First-principles data

monoclinic Sr2Ti2O5 [No. 12] / r²SCAN+U / largest spin moment within a sphere: 0.49 μB
monoclinic LiCrW2O8 [No. 15] / r²SCAN+U / largest spin moment within a sphere: 2.40 μB
orthorhombic CrAsS3 [No. 62] / r²SCAN+rVV10 / largest spin moment within a sphere: 2.62 μB / best other order less best altermagnet: -2.1 meV per magnetic atom
CaFeSn(PO4)3 [R3c] / r²SCAN+U / largest spin moment within a sphere: 4.05 μB / mean spin splitting in the top 1 eV of filled states: 0.009 eV / mean spin splitting in the bottom 1 eV of empty states: 0.001 eV / best other order less best altermagnet: 5.7 meV per magnetic atom
monoclinic MnRhZn [No. 8] / r²SCAN / largest spin moment within a sphere: 3.79 μB
monoclinic MnNi4Sn [No. 12] / r²SCAN / largest spin moment within a sphere: 3.55 μB
orthorhombic LiLa4CoO8 [No. 65] / r²SCAN+U / largest spin moment within a sphere: 1.70 μB
monoclinic MgCo3MnO8 [No. 5] / r²SCAN+U / largest spin moment within a sphere: 2.63 μB